First-principles data

Task: estimate the DFT (r2SCAN) result for Sr2Pd3CuSb4 (P-4m2).
Answer: field gradient Vzz (Sr) 1.58 ×10²¹ V/m², field gradient's asymmetry (Sr) 0.56, quadrupole coupling size (Sr) 11.6 MHz, highest NQR line (Sr) 1.89 MHz, field gradient Vzz (Cu) -0.37 ×10²¹ V/m² and field gradient's asymmetry (Cu) 0.00

Q: What does DFT (r2SCAN) give for EuNi5In (R-3m)?
A: The field gradient Vzz (In) is -2.20 ×10²¹ V/m², the field gradient's asymmetry (In) is 0.00, the quadrupole coupling size (In) is 41.1 MHz and the highest NQR line (In) is 6.85 MHz.

Q: What does r2SCAN+rVV10 give for La8PtSe4S3 (R-3m, no. 166)?
A: The field gradient Vzz (S) is -1.09 ×10²¹ V/m², the field gradient's asymmetry (S) is 0.42, the quadrupole coupling size (S) is 1.83 MHz and the highest NQR line (S) is 0.940 MHz.

Q: What does DFT (r2SCAN) give for LaAlSi (I-4m2, no. 119)?
A: The field gradient Vzz (Al) is 0.87 ×10²¹ V/m², the field gradient's asymmetry (Al) is 0.44, the quadrupole coupling size (Al) is 3.08 MHz, the highest NQR line (Al) is 0.894 MHz, the field gradient Vzz (Si) is -2.03 ×10²¹ V/m² and the field gradient's asymmetry (Si) is 0.69.

Task: estimate the DFT (r2SCAN) result for Sc3Pt4Ga4 (Immm, no. 71).
Answer: field gradient Vzz (Ga) -5.22 ×10²¹ V/m², field gradient's asymmetry (Ga) 0.00, quadrupole coupling size (Ga) 21.6 MHz and highest NQR line (Ga) 10.8 MHz

Q: What does r2SCAN+rVV10 give for Pb2HgO2Br2 (C2/m, no. 12)?
A: The field gradient Vzz (Pb) is 25.1 ×10²¹ V/m², the field gradient's asymmetry (Pb) is 0.98, the field gradient Vzz (O) is 7.65 ×10²¹ V/m², the field gradient's asymmetry (O) is 0.08, the quadrupole coupling size (O) is 4.73 MHz and the highest NQR line (O) is 1.42 MHz.

Q: What does DFT (r2SCAN) give for Ti2GaAl5 (Pbam, no. 55)?
A: The field gradient Vzz (Ti) is -0.56 ×10²¹ V/m², the field gradient's asymmetry (Ti) is 0.10, the quadrupole coupling size (Ti) is 3.34 MHz, the highest NQR line (Ti) is 0.715 MHz, the field gradient Vzz (Ga) is 4.97 ×10²¹ V/m² and the field gradient's asymmetry (Ga) is 0.03.

Task: estimate the r2SCAN+rVV10 result for Rb2SrGeCl6 (P21/c, no. 14).
Answer: field gradient Vzz (Rb) -1.62 ×10²¹ V/m², field gradient's asymmetry (Rb) 0.33, quadrupole coupling size (Rb) 5.24 MHz, highest NQR line (Rb) 2.67 MHz, field gradient Vzz (Sr) 0.58 ×10²¹ V/m² and field gradient's asymmetry (Sr) 0.48

Task: estimate the r2SCAN+rVV10 result for BaSeS2 (P-421m).
Answer: field gradient Vzz (Ba) -1.50 ×10²¹ V/m², field gradient's asymmetry (Ba) 0.00, quadrupole coupling size (Ba) 8.54 MHz, highest NQR line (Ba) 4.27 MHz, field gradient Vzz (Se) -58.7 ×10²¹ V/m² and field gradient's asymmetry (Se) 0.41

Q: What does DFT (r2SCAN) give for Ca2YSbO6 (R-3, no. 148)?
A: The field gradient Vzz (Ca) is 4.01 ×10²¹ V/m², the field gradient's asymmetry (Ca) is 0.00, the quadrupole coupling size (Ca) is 3.95 MHz, the highest NQR line (Ca) is 0.847 MHz, the field gradient Vzz (Y) is 5.71 ×10²¹ V/m² and the field gradient's asymmetry (Y) is 0.00.

Task: estimate the DFT (r2SCAN) result for KPaN2 (R-3m, no. 166).
Answer: field gradient Vzz (N) 2.05 ×10²¹ V/m², field gradient's asymmetry (N) 0.00, quadrupole coupling size (N) 1.01 MHz and highest NQR line (N) 0.758 MHz

Q: What does r2SCAN+rVV10 give for SnHBr3 (P21/c, no. 14)?
A: The field gradient Vzz (Sn) is -8.25 ×10²¹ V/m², the field gradient's asymmetry (Sn) is 0.40, the field gradient Vzz (H) is 1.62 ×10²¹ V/m², the field gradient's asymmetry (H) is 0.03, the quadrupole coupling size (H) is 0.112 MHz and the highest NQR line (H) is 0.084 MHz.

Task: estimate the DFT (r2SCAN) result for Fe4Co2GeSi (P-4m2, no. 115).
Answer: field gradient Vzz (Co) -0.39 ×10²¹ V/m², field gradient's asymmetry (Co) 0.30, quadrupole coupling size (Co) 3.92 MHz, highest NQR line (Co) 0.832 MHz, field gradient Vzz (Ge) 0.04 ×10²¹ V/m² and field gradient Vzz (Si) 0.01 ×10²¹ V/m²

Task: estimate the r2SCAN+rVV10 result for N2TeSe2 (C2/m, no. 12).
Answer: field gradient Vzz (Se) 0.16 ×10²¹ V/m² and field gradient's asymmetry (Se) 0.89

Task: estimate the DFT (r2SCAN) result for Tb3FeAlS7 (P63, no. 173).
Answer: field gradient Vzz (Fe) 15.4 ×10²¹ V/m², field gradient's asymmetry (Fe) 0.09, field gradient Vzz (Al) -0.21 ×10²¹ V/m², field gradient's asymmetry (Al) 0.37, quadrupole coupling size (Al) 0.743 MHz and highest NQR line (Al) 0.217 MHz

Task: estimate the r2SCAN+rVV10 result for CsYInSe3 (P21/m).
Answer: field gradient Vzz (Cs) -6.50 ×10²¹ V/m², field gradient's asymmetry (Cs) 0.74, quadrupole coupling size (Cs) 0.539 MHz, highest NQR line (Cs) 0.109 MHz, field gradient Vzz (Y) 1.87 ×10²¹ V/m² and field gradient's asymmetry (Y) 0.03